Within r2SCAN+rVV10, an inhibitor layer of phenol (bound by phenol → C6H5O* + ½ H2) on pristine (100) surface of TiN (1.78 nm² cell, 0.6 molecules per nm²) (remark: its electronic state is in doubt) is found to have a work function of 3.08 eV.
Within transition-state theory on r2SCAN+rVV10, the reaction MoOCl4 → MoOCl4* (with its Mo=O added across a bond of the surface's Si, which opens) on α-cristobalite SiO2(101) with 4.9 OCH3 per nm² (1.63 nm² cell, gas at 10 Pa) (remark: this method missed its lab check on sticking probabilities; with estimated vibrations) is found to have a log10 of the forward prefactor in s⁻¹ at 250 °C, with the adsorbed state as the initial state of 11.8 and a log10 of the first-order rate constant for reaction of the adsorbed species, in s⁻¹, at 250 °C of -17.1.
Within transition-state theory on r2SCAN+rVV10, the reaction O-H* + ZrCp(NMe2)3 → O-Zr(C5H5)(NMe2)2* + HNMe2 (ZrCp(NMe2)3 = (cyclopentadienyl)tris(dimethylamido)zirconium) at a full inhibitor layer of aniline (bound by aniline + OH* → C6H6N* + H2O; 4.2 per nm²) on a-HfO2 with a surface OH coverage of 6.7 per nm² (1.19 nm² cell, gas at 10 Pa) (remark: not checked against measurements; a surface atom is drawn up, over an unknown barrier; from a constrained structure, not a true saddle; one patch of a glass that a learned potential made; with estimated vibrations) is found to have a log10 of the net rate per site in s⁻¹ at 150 °C, ignoring competing reactions of -22.7, a log10 of the net rate per site in s⁻¹ at 250 °C, ignoring competing reactions of -19.4 and a log10 of the net rate per site in s⁻¹ at 350 °C, ignoring competing reactions of -17.1.
H2O adsorbed on a full inhibitor layer of methanethiol (bound by MeSH → CH3S* + ½ H2; 8.1 per nm²) on clean (110) surface of tungsten (1.48 nm² cell) was studied in r2SCAN+rVV10, where its adsorption-induced dipole moment per cell, positive if its positive end points away from the surface equals -0.18 e Å, its change in work function upon adsorption equals 0.21 eV, its adsorption-energy ZPE correction equals 0.07 eV and its harmonic adsorption entropy at 250 °C and 1 bar equals -127 J/(mol K).